Computed values

* Mg6Se5Te (P3m1): GGA-PBE θ_D from elastic constants 234.4 K
* MnV (Pm-3m): GGA-PBEsol θ_D from elastic constants 602.3 K
* InBP2 (P-4m2): DFT-LDA θ_D from elastic constants 428.5 K
* HfGeO4 (P-421m): GGA-PBEsol θ_D from elastic constants 567.3 K
* rocksalt indium mononitride (Fm-3m): GGA-PBEsol θ_D from elastic constants 499.3 K [lab value: InN (P63mc): Debye temperature 660 K (calorimetric, fit over narrow temperature range, heat capacity Debye fit)]
* CdHgSe2 (P-4m2): GGA-PBEsol θ_D from elastic constants 159.7 K
* hexagonal vanadium diboride: GGA-PBEsol θ_D from elastic constants 1157 K [lab value: Debye temperature 880 K]
* ordered Ga0.5Al0.5P (P3m1): GGA-PBEsol θ_D from elastic constants 465.9 K
* LaCsTe2 (R-3m): DFT-LDA θ_D from elastic constants 170.9 K
* Ca2SnTiO6 (Pmm2): GGA-PBE θ_D from elastic constants 343.3 K
* Ta2PbSrO6 (Fm-3m): SevenNet-l3i5 (machine-learned potential) θ_D from elastic constants 377.4 K
* B2 W0.5Mo0.5 (Pm-3m): MACE-MPA-0 (machine-learned potential) θ_D from elastic constants 408.5 K